Simulation summary

r2SCAN+rVV10 gives CHf2N3Zr2 (P3m1) (3 GPa) an average DOS within approximately ±0.2 eV of the Fermi level of 0.243 states/eV per atom.

r2SCAN+rVV10 predicts that O7SiSr3Ti (I4mm) (remark: doubtful) has a mh* (harmonic average over directions) of 5.188 m_0.